Simulation summary

Formula, System, Theory, Remark, Result
amorphous InGaZnO4, "In atom (neighbours O at 2.08, 2.22, 2.23 and 2.36 Å; H at 1.72 Å; nearest metal Zn at 2.93 Å; 1.72 Å from the defect) at an O vacancy holding two H (charge 0; as two H on metals; the missing O was bonded to 1 In and 2 Ga; nearest metals Ga at 2.0 Å, Ga at 2.0 Å, In at 2.4 Å, Zn at 2.9 Å and Zn at 3.0 Å)", HSE06 ΔSCF on r2SCAN geometries, not checked against measurements; a learned potential made the glass, core-level In 3d binding-energy shift (relative to its element's mean in the defect-free film) 0.06 eV
"amorphous SiO2 with a methylated surface, used as a model of SiOCH, having 2.8 Si-CH3 and 1.4 OH per square nanometer", "reaction O-H* + Ru(EtCp)2 → O-Ru(EtCp)* + EtCpH (Ru(EtCp)2 = bis(ethylcyclopentadienyl)ruthenium) at a full inhibitor layer of butyltrihydroxysilane (bound by Si(nBu)(OH)3 → SiC4H11O3* + H*; 2.8 per nm²), less one molecule per cell,, 1.45 nm² cell, gas at 10 Pa", transition-state theory on rev-vdW-DF2//r2SCAN+rVV10, not checked against measurements; one patch of a glass that a learned potential made; the slab may have a lower form; with estimated vibrations, "log10 of the net rate per site in s⁻¹, ignoring competing reactions (150 °C) -25.4; log10 of the net rate per site in s⁻¹, ignoring competing reactions (250 °C) -20.8; log10 of the net rate per site in s⁻¹, ignoring competing reactions (350 °C) -17.6"